Calculated properties

With DD-r²SCANH, we obtain for HgBe3S3Se (R3m, no. 160) (-1% uniaxial strain along [11-20]) a calculated lowest direct bandgap of 2.554 eV. With PBE0, we obtain for LiNbRhTl (F-43m, no. 216) an average volume per atom of 16 Å³ per atom. Calculations on MgTiO3 (magnesium titanate) (C2/m, no. 12) with DFT (r2SCAN) yield a harmonic average of the effective mass of holes over crystal directions of 2.499 m₀, a GH of 61.56 GPa, an E_Hill of 158.9 GPa, an isotropic Poisson ratio (VRH) of 0.291 and a longitudinal sound velocity vl (polycrystalline) of 7.748 km/s. As measured, MgTiO3 (ilmenite structure, R-3) has a longitudinal speed of sound of 8.38 km/s (polycrystal). With BEEF-vdW, we obtain for Ta6C5 (C2/m, no. 12) (-1% biaxial strain in the (001) plane) a density of states within about 0.4 eV of the Fermi energy of 0.326 states/eV per atom, an E(ε) − E(0) of 3.901 meV/atom and a mean in-plane stress (negative in compression) of -5.252 GPa. With r²SCAN-L, we obtain for Zn3S2Te (I-4m2, no. 119) (-1% uniaxial strain along [001]) an E(ε) − E(0) of 0.756 meV/atom and a uniaxial stress (tension positive) of -0.451 GPa. With vdW-DF-C09, we obtain for Y2Si2CN6 (Immm, no. 71) (remark: doubtful: the gap is so narrow that the bands may be inverted) a harmonic average of the effective mass of holes over crystal directions of 0.663 m₀. With DFT (r2SCAN), we obtain for AgIO3 (silver iodate) (R3m, no. 160) (remark: doubtful: two programs disagree under PBEsol) a harmonic average of the effective mass of holes over crystal directions of 0.702 m₀. Calculations on ordered Cs1.5Li1.5Bi (R-3m, no. 166) with DFT (PBEsol) yield an elastic stiffness coefficient c33 of 19.53 GPa, an elastic stiffness coefficient c44 of 6.73 GPa, an isotropic Poisson ratio (VRH) of 0.327, a longitudinal sound velocity vl (polycrystalline) of 2.056 km/s, a shear sound speed (polycrystalline) of 1.042 km/s and an elastic Debye temperature θD of 101.9 K. Calculations on NbW3 (P42/mmc, no. 131) with DFT (PBEsol) yield a density of states within about 0.2 eV of the Fermi energy of 0.653 states/eV per atom, a GH of 105.2 GPa, an E_Hill of 280.6 GPa, an elastic stiffness coefficient c11 of 541.1 GPa, an elastic stiffness coefficient c12 of 150.1 GPa and an elastic stiffness coefficient c13 of 161.7 GPa. With PBEsol+SOC, we obtain for NiAlF6 (C2/m, no. 12) a largest single-site spin moment (m_max) of 0.814 Bohr magnetons and a largest magnitude of the atomic orbital moment μL of 0.099 Bohr magnetons. Calculations on InGa5ScN7 (R3m, no. 160) with DFT (PBEsol) (remark: doubtful) yield an ε(0) of 12. With DFT (r2SCAN), we obtain for half-Heusler ZrCoBi (+2% uniaxial strain along [110]) a calculated lowest direct bandgap of 1.845 eV.